Computed values

Compound, Symmetry, Functional, Result
Ta2Fe3Ge2, R3m, r²SCAN, magnetic moment 0.0 μB per atom
tetragonal In3AgAs2Se2, P-4m2, HSEsol, formation energy from the elements -0.4 eV/atom